[rVV10] C10H10I4N2Pt in C2/m: average distance from the I site to its 5 nearest neighbors = 3.022 Å